First-principles data

Crystal  Space group  Case  Theory  Remark  Result
Al2BAs3  I-4m2  (100) surface, 7.5 Å film  DFT (PBEsol)  -  E$_{vac}$ − E$_{CBM}$ 4.72 eV
CsHSe  -  (100) film, slab thickness of about 10 Å, indexed in the ordered cell, Cs atoms nearest the surface replaced with Na  r2SCAN meta-GGA  -  VBM depth below vacuum 5.12 eV
rhombohedral Ti$_{2}$Mo$_{5}$(0001)  R$\bar{3}$m  12.7 Å thick film  r2SCAN meta-GGA  -  average nearest-neighbor distance 2.589 angstrom; vertical distance between the film's topmost and bottommost nuclei 11.16 angstrom; shortest interatomic contact 2.419 angstrom
orthorhombic Ti$_{3}$InN  Cmmm  boron-for-nitrogen substitution ($\mathrm{B_{N}}$), on 1 of 6 sublattice sites  r2SCAN+SOC  doubtful: it includes the strain energy of another functional's geometry  substitutional energy 3.01 eV
hexagonal Hf$_{2}$AsP  P6$_{3}$/mmc  neutral arsenic vacancy ($\mathrm{V_{As}}$), periodic cell with 32 atoms  DFT (PBEsol)  -  density of states N(E) averaged over approximately E$_{F}$ ± 0.4 eV 0.323 states/eV per atom
monoclinic La$_{4}$YLuO$_{9}$  Cm  neutral interstitial oxygen ($\mathrm{O_{i}}$), 30-atom supercell, referenced to the pure elements  SevenNet-l3i5 (machine-learned potential)  -  formation energy E$_{f}$ 0.54 eV
CdSSeTeZn2  Cm, monoclinic  -  PET-MAD-S 1.6 (machine-learned potential)  -  bulk modulus K 54 GPa
tetragonal Zr$_{3}$Mn$_{2}$Au  P4/mmm  -  DFT (PBEsol)  -  a-axis lattice constant 3.161 angstrom; unit cell dimension c 10.11 angstrom; calculated density 9.543 g/cc; average nearest-neighbor distance 2.742 angstrom; shortest interatomic contact 2.681 angstrom